Calculated properties

Calculations on Cu3Ga8Pd2 (Cmmm, orthorhombic) with r²SCAN yield a heat of formation of -0.23 eV atom⁻¹.